DFT results

According to RPBE, TaTiC in R3m has an atomic volume of 13.9 Å³/atom.
According to PBEsol, Si$_3$As$_3$N in P6$_3$/m ((0001) biaxial strain, ε = +1.5%) has an E(ε) − E(0) of 3.212 meV atom⁻¹ and an average in-plane stress (tensile positive) of 1.733 GPa.
At the HSE06@PBE level, GaN ((0001) biaxial strain, ε = +1.5%) shows a theoretical direct band gap of 2.720 eV. In experiments on unstrained GaN (hexagonal, P63mc), the band gap is 3.4 eV.
At the PBE level, Zr$_2$SrBaO$_6$ in Imm2 (+2.4% [001] uniaxial strain) shows a first-shell Ba bond distance (max.) of 3.357 Å and a ⟨ε$_⊥$⟩ of -0.620 %.
According to revPBE+D3(BJ), InBNP in P3m1 has an atomic volume of 13.5 Å³/atom.
According to WC, rock-salt ZnO in Fm$\bar{3}$m has a theoretical bandgap energy of 0.70 eV. In the lab, ZnO (P63mc) shows a band gap of 3.4 eV (298 K).
At the HSE03 level, TiZrHfSiO$_8$ in I$\bar{4}$m2 ((110) biaxial strain, ε = +1%) shows a theoretical bandgap energy of 5.01 eV.
According to HSE03, zinc-blende SiGe in F$\bar{4}$3m has a theoretical direct band gap of 1.992 eV.